| Formula | Space group | Functional | Result |
|---|---|---|---|
| AlRu6Zr5 | Immm | r²SCAN | shear modulus G 94.4 GPa; E 244 GPa; lateral contraction ratio ν 0.29; density 9.03 g cm⁻³; bulk modulus −V(∂P/∂V) 195 GPa; elastic anisotropy (universal index) 0.26 |
| Ni2ScY2 | C2/m | r²SCAN | ρλ figure of merit along the worst transport axis 40.6 ×10⁻¹⁶ Ω m² |
| NbRh3In2 | P4/mmm | r²SCAN | intensity reflection coefficient at 450 nm 50 %; intensity reflection coefficient at 550 nm 56 %; intensity reflection coefficient at 633 nm 59 %; intensity reflection coefficient at 650 nm 59 % |
| C13H10Cl5NO | P-1 | r²SCAN+rVV10 shifted to the HSE06 gap | long-wavelength refractive index 1.80; high-frequency dielectric constant 3.25; real refractive index (589 nm) 1.85; zero-frequency electronic birefringence Δn(0) 0.304; double refraction for 589 nm light 0.341; ν_d 23 |
| Pd12Sn3Y | P4/mmm | r²SCAN | density of states at the Fermi level with spin-orbit coupling 0.13 per eV per atom |
| kiddcreekite Cu6S8SnW | - | r²SCAN shifted to the HSE06 gap | long-wavelength refractive index 2.72; high-frequency dielectric constant 7.38; real refractive index (589 nm) 3.04; E_onset (direct absorption, α = 1/μm) 1.62 eV; calculated blueshift of the absorption onset from the bandgap 0.01 eV; E_onset (direct absorption, α = 10/μm) 2.48 eV |
| Pb2CoWO6 | C2/m | r²SCAN+U | ΔE to next VB (same spin) 0.13 eV |
| Mg6RhPd2 | P-3m1 | r²SCAN | Rh 4d orbital occupancy per atom 9.0; E_F-referenced center of mass of the occupied Rh 4d partial DOS -2.05 eV; Pd 4d orbital occupancy per atom 9.7; E_F-referenced center of mass of the occupied Pd 4d partial DOS -3.32 eV |
| AuNiSr2 | Amm2 | r²SCAN | Fermi-level DOS projected onto Sr 4d orbitals (per eV per Sr atom) 0.35; Fermi-level DOS projected onto Ni 3d orbitals (per eV per Ni atom) 0.45; Fermi-level DOS projected onto Au 5d orbitals (per eV per Au atom) 0.048 |
| Fe2HNaO8P2 | P-1 | HSE06 | magnitude of the largest Fe magnetic moment within atomic spheres 3.36 Bohr magnetons |
| Cs2InTiCl6 | Immm | HSE06 | calculated direct gap E_g^dir 2.52 eV |
| Bi5O2S5 | C2/m | r²SCAN | density of states at the Fermi level with spin-orbit coupling 0.24 per eV per atom |